First-principles data

| compound | symmetry | system | theory | remark | work function [eV] | measured |
|---|---|---|---|---|---|---|
| CoPtSi2 (100) surface | Pmn2_1 | 6.8 Å thick | r²SCAN | - | 4.9 | - |
| W3S4Se2 | - | Sb substituting for Se in a sheet, 12.5% Sb | PBEsol | doubtful | 5.7 | - |
| HfN3TiZr (11-20) surface | P3m1 | 7.8 Å thick | r²SCAN | - | 3.1 | - |
| NbP2Ta (010) surface | Cm | 8.3 Å thick | r²SCAN | - | 4.7 | - |
| Co | - | (110) film, about 8 Å thick, with Ir for the outermost Co | r²SCAN | - | 5.1 | - |
| NbAs | I41md | (110) surface, 4.9 Å film | PBE | - | 4.6 | - |
| AuNi2Sn | - | (110) thin film, thickness ~9 Å, Bi replacing the outermost Sn atoms | PBEsol | - | 4.5 | - |
| ZrNiSi2 | Pmn21 | (100) surface, 3.9 Å film | PBEsol | - | 4.4 | - |
| ZrAl3 | - | (100) film, about 8 Å thick | r2SCAN+rVV10 | - | 4.3 | - |
| tetragonal Pt2Si (100) surface | - | 5.9 Å thick | PBE | - | 5.0 | Pt2Si (I4/mmm): work function 5.6 eV (approximate mid-value of reported values) |
| HfSn2TeSe5 | - | sheet | LDA | doubtful | 5.7 | - |
| hcp Fe (0001) surface | - | 21.1 Å thick | LDA | doubtful | 5.2 | Fe (Im-3m): work function 4.81 eV |